r2SCAN+rVV10 shifted to the HSE06 gap run on BaScTe₃ in C2/m finished: principal index of refraction at λ = 589 nm with vibration direction 36° from c = 3.19, index of refraction along b at a wavelength of 589 nm = 3.57, n(589 nm) at 52° from the a axis = 4.42
r2SCAN shifted to the HSE06 gap run on Bi₃O₄Cl in C2/c finished: refractive index (589 nm, nearly ⊥ bc plane) = 2.28, index of refraction along b at a wavelength of 589 nm = 2.29, principal index of refraction at λ = 589 nm with vibration direction 4° from c = 2.31
r2SCAN shifted to the HSE06 gap run on Na₃Zn₂AuO₆ in C2/m finished: n(589 nm, E ⊥ ab) = 2.10, a-axis refractive index at 589 nm = 2.35, index of refraction along b at a wavelength of 589 nm = 2.36
r2SCAN+rVV10 shifted to the HSE06 gap run on Tb₃NTe₃ in P2₁/c finished: index of refraction along b at a wavelength of 589 nm = 3.24, principal index of refraction at λ = 589 nm with vibration direction 5° from c = 3.50, refractive index (589 nm, nearly ⊥ bc plane) = 3.82
r2SCAN shifted to the HSE06 gap run on NiCo₄VS₈ in R3m finished: ordinary index n_o at 589 nm (E ⊥ c) = 4.19, n_c(589 nm) = 3.27
r2SCAN shifted to the HSE06 gap run on BePuF₅ in C2/c finished: index of refraction along b at a wavelength of 589 nm = 1.41, principal index of refraction at λ = 589 nm with vibration direction 24° from c = 1.42, n(589 nm) at 51° from the a axis = 1.47
r2SCAN+rVV10 shifted to the HSE06 gap run on C₁₀H₁₄O₂ in P2₁/c finished: index of refraction along b at a wavelength of 589 nm = 1.65, n(589 nm) at 10° from the a axis = 1.71, principal index of refraction at λ = 589 nm with vibration direction 21° from c = 1.85
r2SCAN+rVV10 shifted to the HSE06 gap run on Tl₂CeAs₂O₆ in C2/m finished: principal index of refraction at λ = 589 nm with vibration direction 5° from c = 2.40, refractive index (589 nm, nearly ⊥ bc plane) = 2.48, index of refraction along b at a wavelength of 589 nm = 2.56
r2SCAN+U shifted to the HSE06 gap run on Al₉CrO₁₂(BO₃)₂ in P1 finished: refractive index n for 589 nm light polarised almost normal to the a–b plane = 1.60, refractive index for 589 nm light polarised at an angle of 11° to the b-axis = 1.61, n(589 nm) at 14° from the a axis = 1.63
r2SCAN+U shifted to the HSE06 gap run on CeCr(AsO₄)₂ in P3̄ finished: ordinary index n_o at 589 nm (E ⊥ c) = 1.84, n_c(589 nm) = 1.85
r2SCAN+rVV10 shifted to the HSE06 gap run on RnF₄ in P2₁/c finished: index of refraction along b at a wavelength of 589 nm = 1.62, n(589 nm) at 17° from the a axis = 1.86, principal index of refraction at λ = 589 nm with vibration direction 11° from c = 1.95
r2SCAN+rVV10 shifted to the HSE06 gap run on TlPrP₂S₇ in P2₁/c finished: refractive index (589 nm, nearly ⊥ bc plane) = 2.48, index of refraction along b at a wavelength of 589 nm = 2.51, principal index of refraction at λ = 589 nm with vibration direction 4° from c = 2.55
r2SCAN shifted to the HSE06 gap run on CaMgSc4S8 in R3m finished: ordinary index n_o at 589 nm (E ⊥ c) = 2.50, n_c(589 nm) = 2.41
r2SCAN+rVV10 shifted to the HSE06 gap run on KCu2TaSe4 in Ama2 finished: a-axis refractive index at 589 nm = 2.67, index of refraction along b at a wavelength of 589 nm = 2.68, n_c(589 nm) = 2.76
r2SCAN shifted to the HSE06 gap run on LiMgP in Pnma finished: a-axis refractive index at 589 nm = 2.71, index of refraction along b at a wavelength of 589 nm = 2.69, n_c(589 nm) = 2.69
r2SCAN+rVV10 shifted to the HSE06 gap run on Tl₂UO₂Cl₄ in C2/m finished: principal index of refraction at λ = 589 nm with vibration direction 47° from c = 1.99, index of refraction along b at a wavelength of 589 nm = 2.04, n(589 nm) at 38° from the a axis = 2.05
r2SCAN+rVV10 shifted to the HSE06 gap run on Cs₂GeS₃ in C2/m finished: index of refraction along b at a wavelength of 589 nm = 1.93, n(589 nm) at 16° from the a axis = 2.04, principal index of refraction at λ = 589 nm with vibration direction 50° from c = 2.06
r2SCAN+U shifted to the HSE06 gap run on RbCr(CO3)2 in R-3 finished: ordinary index n_o at 589 nm (E ⊥ c) = 1.80, n_c(589 nm) = 1.57
r2SCAN shifted to the HSE06 gap run on Tl₂CrNpO₈ in Cmmm finished: a-axis refractive index at 589 nm = 2.68, index of refraction along b at a wavelength of 589 nm = 2.24, n_c(589 nm) = 2.58
r2SCAN+rVV10 shifted to the HSE06 gap run on KAcSeS in R3m finished: ordinary index n_o at 589 nm (E ⊥ c) = 2.26, n_c(589 nm) = 2.14
r2SCAN+rVV10 shifted to the HSE06 gap run on Ca₆Sb₃P in P2₁/c finished: principal index of refraction at λ = 589 nm with vibration direction 17° from c = 3.73, n(589 nm) at 18° from the a axis = 3.99, index of refraction along b at a wavelength of 589 nm = 4.10
r2SCAN+rVV10 shifted to the HSE06 gap run on Cs₂LiRhI₆ in P3̄m1 finished: ordinary index n_o at 589 nm (E ⊥ c) = 2.52, n_c(589 nm) = 2.34
r2SCAN shifted to the HSE06 gap run on Mg₉Si₅ in R3̄ finished: ordinary index n_o at 589 nm (E ⊥ c) = 5.29, n_c(589 nm) = 6.45
r2SCAN+U shifted to the HSE06 gap run on Lu₂FeTiO₆ in P1̄ finished: principal index of refraction at λ = 589 nm with vibration direction 34° from c = 2.23, refractive index for 589 nm light polarised at an angle of 32° to the b-axis = 2.26, refractive index (589 nm, nearly ⊥ bc plane) = 2.32